{"compound": "Al4TaSc", "space_group": "#216", "method": "r2SCAN+rVV10", "average DOS within approximately ±0.4 eV of the Fermi level [states/eV per atom]": 0.273}
{"compound": "ZnSc6Te2", "space_group": "#189", "method": "MS-B86bl", "average DOS within approximately ±0.4 eV of the Fermi level [states/eV per atom]": 1.057}
{"compound": "Al3Pd4Zr", "space_group": "#166", "system": "Ta on the Zr site, 1/4 substitution", "method": "r2SCAN+SOC", "average DOS within approximately ±0.4 eV of the Fermi level [states/eV per atom]": 0.479}
{"compound": "TiNi2Si6", "space_group": "P-3m1", "system": "neutral Si vacancy (next to 1 Ni, 3 Si and 3 Ti), 36-atom cell", "method": "GGA-PBEsol", "average DOS within approximately ±0.4 eV of the Fermi level [states/eV per atom]": 0.340}